Ba2YNbO6 (Fm-3m), -0.75% uniaxial strain along [111] by DFT (PBE) => ΔE vs. the undeformed cell 0.516 meV/atom, stress along the uniaxial loading direction (positive for tension) -1.285 GPa
Mn-Fe-Al compound MnFe2Al (R-3m, #166), +2% biaxial strain in the (11-20) plane, other dimensions held by SevenNet-l3i5+D3(BJ) (machine-learned potential) => ΔE vs. the undeformed cell 12.18 meV/atom, average in-plane normal stress (+ tensile, − compressive) 8.303 GPa
ordered Ge1.5Si1.5N4 (R3, #146), -3.6% biaxial strain in the (0001) plane by PET-OMAD-S (machine-learned potential) => ΔE vs. the undeformed cell 42.25 meV/atom, average in-plane normal stress (+ tensile, − compressive) -18.65 GPa
Si6Ge3CSn2 (Cm, #8), -2.25% biaxial strain in the (001) plane, other dimensions held by GFN1-xTB (tight binding) => ΔE vs. the undeformed cell 11.54 meV/atom, average in-plane normal stress (+ tensile, − compressive) -3.823 GPa
Hf3Zr2Se10 (P-3m1), +1% biaxial strain in the (0001) plane, other dimensions held by PBE+D3(BJ) => ΔE vs. the undeformed cell 2.127 meV/atom, average in-plane normal stress (+ tensile, − compressive) 1.363 GPa
ZrW2MoN4 (P2/m), -3% biaxial strain in the (001) plane by PET-OMAD-S (machine-learned potential) => ΔE vs. the undeformed cell 37.97 meV/atom, average in-plane normal stress (+ tensile, − compressive) -20.99 GPa
WMo3S8 (Cm), +2% uniaxial strain along [010] by PBE+D3(BJ) => ΔE vs. the undeformed cell 4.354 meV/atom, stress along the uniaxial loading direction (positive for tension) 4.089 GPa
TaNbO5 (tantalum niobium oxide) (P2/m, #10), +0.75% biaxial strain in the (001) plane by DFT (PBE) => ΔE vs. the undeformed cell 0.161 meV/atom, average in-plane normal stress (+ tensile, − compressive) 0.432 GPa
3C-SiC (F-43m, #216), +1% uniaxial strain along [001] by DFT (PBEsol) => ΔE vs. the undeformed cell 1.048 meV/atom, stress along the uniaxial loading direction (positive for tension) 3.209 GPa
Li5TaO5 (lithium tantalum oxide) (C2/m, #12), +1.6% uniaxial strain along [100] by optB88-vdW => ΔE vs. the undeformed cell 1.133 meV/atom, stress along the uniaxial loading direction (positive for tension) 2.256 GPa
CdSnO3 (cadmium tin oxide) (C2/m, #12), -2% biaxial strain in the (001) plane by DFT-LDA (remark: doubtful) => ΔE vs. the undeformed cell 4.796 meV/atom
BiTe (bismuth telluride) (P-3m1, #164), +3% shear strain between [0001] and [1-100] by MACE-MPA-0+D3(BJ) (machine-learned potential) => ΔE vs. the undeformed cell 2.620 meV/atom, shear stress σs 0.823 GPa